Calculated properties

HISS gives Cu_Fe in FeAlGe (P4₂/mmc) (1 in 8) a DOS within ~0.4 eV of EF of 0.299 states/eV per atom.